Calculated properties

one-shot HSE06 on r²SCAN+rVV10 orbitals and geometries gives a substrate-free ZrO2 film with a thickness of 8 cation layers, cut parallel to the (101) plane of the polar Pca21 crystal (polar axis c, with 1 × (O replaced by NH) on each face per 37 Å² cell) (remark: not checked against measurements; it may have no barrier to the lower form; sensitive to the arrangement of H; only metastable) an ionisation energy change ΔIE from the bare film (bulk band-edge reference, two-face average) of -0.21 eV.
HSE06 hybrid DFT predicts that the Ni interstitial in GaN (gallium(III) nitride) (charge +1, spin 1/2, about Cs symmetry) has a summed spin population Σρ(Ga) of 0.00 electrons, a summed spin population Σρ(N) of 0.13 electrons and a summed spin population Σρ(Ni) of 0.87 electrons.
DD-r²SCAN gives O on As's site next to O on As's site in zinc-blende GaAs (space group F-43m) (in its lowest form at each charge) a lowest eigenvalue of the elastic dipole tensor in charge state +2, with the Fermi level at the VBM (positive for lattice expansion) of -18.9 eV, a middle principal elastic dipole moment at charge +2, Fermi level at VBM (sign convention: positive expands the crystal) of -11.8 eV and a maximum eigenvalue of the elastic dipole tensor Pij for q = +2 and EF = E_VBM (positive = expansive) of -2.3 eV.
r2SCAN meta-GGA predicts that N on As's site in cubic BAs (space group F-43m) (charge -1, 1 unpaired electron, N relaxed off the site) has a N displacement from the ideal lattice site of 0.50 Å.
DFT (PBEsol) gives Si migration by the vacancy mechanism in β-Ga2O3 (space group C2/m) (path: the lowest for long-range travel within one plane, on Ga's site, paired with a vacancy of Ga, charge -2) (remark: depends on the cell's size; not checked against measurements) an E_mig of 3.14 eV.
transition-state theory on RPBE with PBEsol's prefactor gives an isolated Ru adatom at the A step of stepped Ru(0001), the step having a square microfacet and Sb in every third edge site (remark: the same calculation in r2SCAN+rVV10 missed its lab check on barriers; the adatom is metastable, as it's lower once it enters or rearranges the surface; functionals disagree on its spin; the added element's arrangement is assumed) a per-path rate constant for interlayer hopping down the step at 25 °C of 0.13 s⁻¹, a per-path rate constant for interlayer hopping down the step at 100 °C of 67 s⁻¹, a per-path rate constant for interlayer hopping down the step at 250 °C of 84000 s⁻¹ and a per-path rate constant for interlayer hopping down the step at 400 °C of 4.4e+06 s⁻¹.
r²SCAN+rVV10 predicts that atomic F adsorbed on bare Au(111) (coverage 0.86 per nm²) (remark: the real surface's reconstruction is left out) has a closest bonding distance of adsorbate F to surface Au of 2.35 Å.
HSE06 hybrid DFT gives a Si dangling bond (backed by three Si) near the interface of HfO2/SiO2 on Si(001) (0.6 Å into the Si from interface 1, the upper (001) face of Si against SiO2) (remark: one site in one model; one charge is only metastable; this method failed its lab check) an ε(+1/0) − E_VBM, Si of -0.01 eV, a thermodynamic transition level (+1/0), energy below the conduction band minimum of Si of 1.14 eV, a trap energy ET − EV for the +1/0 transition, with respect to the a-SiO2 valence band of 3.95 eV, an Ec − E(+1/0), amorphous SiO2 of 3.53 eV, a trap energy ET − EV for the +1/0 transition, with respect to the a-HfO2 valence band of 3.19 eV and an Ec − E(+1/0), amorphous HfO2 of 2.37 eV.
transition-state theory on rev-vdW-DF2//r²SCAN+rVV10 gives the reaction [C2H3O2]* + Hf(MeCp)2Me2 → Me* + [C2H3O2]Hf(MeCp)2Me* (Hf(MeCp)2Me2 = dimethylbis(methylcyclopentadienyl)hafnium) at a full inhibitor layer of acetic acid (bound by AcOH + OH* → C2H3O2* + H2O; 6.7 per nm²) on amorphous HfO2 with 6.7 OH/nm² (1.19 nm² cell, gas at 10 Pa) (remark: not checked against measurements; from a constrained structure, not a true saddle; one patch of a glass that a learned potential made; other bonds change too; the product can fall back, so it assumes a further step that takes 1 s; with estimated vibrations) a log10 of the net rate per site in s⁻¹ at 150 °C, for this reaction in the absence of competing ones of -28.5, a log10 of the net rate per site in s⁻¹ at 250 °C, for this reaction in the absence of competing ones of -26.2 and a log10 of the net rate per site in s⁻¹ at 350 °C, for this reaction in the absence of competing ones of -24.6.
rev-vdW-DF2//r²SCAN+rVV10 gives the etch step *WOF + *F → WOF2(g) (the W is an adatom, and takes F from the terrace) on W(110) at a terrace loading of 3.5 F/nm² (1.13 nm² cell) (remark: not checked against measurements) an activation energy barrier of 0.65 eV and a backward barrier from the adsorbed product state of 0.14 eV.
PBE0-D3(BJ)//ωB97X-D3(BJ) gives gaseous InMe3(PH3) (name: trimethyl(phosphine)indium) (remark: not checked against measurements) a vertical ionization energy of 8.33 eV, an adiabatic ionization energy of 7.43 eV, an adiabatic electron affinity (optimised anion fragmented but still loosely held together) of 0.04 eV and a vertical photodetachment energy of the anion (loosely associated fragments) of 1.02 eV.
HSE06-D3(BJ)//r²SCAN+rVV10 with a ωB97M-V cluster correction gives the etch step (*CH2)(*O)2SiF + HF(g) → (*CH2)(*O)SiF2 + *OH (HF breaking the Si-O back bond; CH2 in place of one of the site's O neighbours) on α-cristobalite SiO2(101) with 4.9 single silanols per nm² (1.63 nm² cell) (remark: not checked against measurements) a reactant adsorption energy (negative if bound) of -0.69 eV and an E_rxn (product minus isolated reactants) of 0.18 eV.
BEEF-vdW on rescaled rev-vdW-DF2 geometries predicts that Cl in place of one Mo atom 4.6 Å below the Mo(100) surface (remark: the same calculation in rev-vdW-DF2 missed its lab check on pure metals) has a substitutional formation energy E_f (μ_Cl from gaseous HCl minus 1/2 H2, μ_Mo from bulk solid Mo) of 4.38 eV.
RPBE//r²SCAN+rVV10 predicts that the reaction Br(g) → Br(surface) on Br/Cu(110) with 5.6 Br atoms nm⁻² adsorbed on the originally clean surface (0.72 nm² cell) (remark: r2SCAN+rVV10 missed its lab check) has an average reaction energy from zero to this coverage of -2.73 eV.
r²SCAN+rVV10 predicts that one Li atom on free-standing monolayer 1T-ZrS2 with two S vacancies, one in each face and as close as they can be (where it lands) has a net atomic charge of Li from Bader analysis of 0.91 e, a nearest-neighbor Li–S distance of 2.36 Å and a nearest-neighbor Li–Zr distance of 3.31 Å.
ωB97M-V/SMD//B3LYP-D4 gives the reaction H2O + Si(OH)3(OBF(OH)) → BF(OH)2 + Si(OH)4 in aqueous solution (undissociated molecules at 1 mol/L in pure water, no explicit solvent) (remark: checked against only a few measurements) a ΔG_rxn at 25 °C of -10.8 kJ/mol and a change in electronic energy on reaction of 4.3 kJ/mol.
r²SCAN molecular dynamics predicts that a recoiling C atom in C (space group Fd-3m) (bonded to 4 C, 184-atom cell at 0 K, kicked about 3° off [100], 52° from pointing at a bonded neighbour, on a line that passes 0.2 Å from the C atom 3.5 Å ahead) (remark: not checked against measurements; run without spin, though a magnetic state lies lower) has a stored energy E_stored of the relaxed displacement damage from a primary knock-on atom of 32.6 eV of 18.74 eV.
optB88-vdW//rev-vdW-DF2 predicts that a (02-21)-oriented Al3 Ni2 surface (space group P-3m1) (outer planes as cut: Al2/Al/Ni/Ni at depths of 0.0/0.1/0.8/0.9 Å, axes: 4.0 × 4.0 × 4.9 Å) (remark: not checked against measurements) has an E_vac − EF of 4.50 eV.
PBEsol on r²SCAN+rVV10 geometries predicts that a substrate-free Hf0.5Zr0.5O2 film with a thickness of 7 cation layers, cut parallel to the (011) plane of the polar Pca21 crystal (polar axis c, Hf and Zr in alternate planes, bare) (remark: not checked against measurements; includes the effect of the field from its faces' net charge; it may have no barrier to the lower form; only metastable) has a surface excess energy per unit area relative to the parent crystal, averaged over both sides of 1.679 J/m^2 and an energy difference E − Em (m: bulk monoclinic P21/c phase) of 616.3 meV per cation.
HSE06 on r²SCAN+rVV10 geometries predicts that polar orthorhombic (space group No. 29) ZrO2 co-substituted with Al (12.5% of cation sites) and Ge (6.25% of cation sites) plus compensating O-site vacancies (3.12% of O sites) (stress-free, one quasi-random Zr26Al4Ge2O62 cell) (remark: not checked against measurements; the polar phase is strongly distorted) has a calculated energy band gap (counting any defect levels) of 5.24 eV.
r²SCAN+rVV10 predicts that tetragonal P42/nmc ZrO2 with Ge substituting 6.25% of the cations (clamped to the polar phase's (001) plane at +3% biaxial strain, in its own lowest orientation, one quasi-random Zr30Ge2O64 cell) (remark: the tetragonal cell is distorted, and is tetragonal only on average) has an average Bader charge of Ge of 2.50 e, an average Bader charge of Zr of 2.68 e and an average Bader charge of O of -1.33 e.
r²SCAN + harmonic transition-state theory gives a Ge dangling bond (backed by three Ge) near the interface of Al2O3 on Ge(001) (0.7 Å into the Ge from interface 1, the upper (001) face of Ge against Al2O3, total charge 0, reaction: Ge• + H2O → Ge-OH + H) (remark: one path at one site in one model; the released atom ends up bonded, not free; only H's modes are counted, with one too many at the saddle; no tunnelling; not checked against measurements) a kinetic isotope effect on the reverse rate constant, kH/kD, at 125 °C of 2.6 and a kinetic isotope effect on the reverse rate constant, kH/kD, at 400 °C of 1.7.
PBEsol on HSE06 geometries gives a vacancy–Mg defect pair (V(N)–Mg(Si)) in beta-silicon nitride (charge -2, spin 1/2, on the N site with 3 Si at a mean 1.73 Å, about Cs symmetry, nucleus: Mg with 3 N at 1.99 to 2.00 Å, part of the defect, 2.72 Å from the atom with the most spin) a ²⁵Mg quadrupolar coupling constant CQ of 3.39 MHz and a local spin population from Voronoi analysis of 0.079 electrons.
r2SCAN meta-GGA gives the 21 non-hydroxyl O atoms (those within 4 Å of the defect) at an O vacancy holding two H (charge +2; as one H on metal and a hydroxyl; the missing O was bonded to 1 In and 2 Ga; nearest metals In at 2.0 Å, Ga at 2.2 Å, Ga at 2.2 Å, Ga at 3.2 Å and In at 3.3 Å) in amorphous In-Ga oxide (In:Ga = 1:1) (remark: not checked against measurements; a learned potential made the glass; the structure isn't a minimum in HSE06; without the cell's charged background, about 0.2 eV higher per unit of positive charge) a mean initial-state O 1s core-level shift (CLS) in binding energy vs. the same atoms without the defect of 0.16 eV.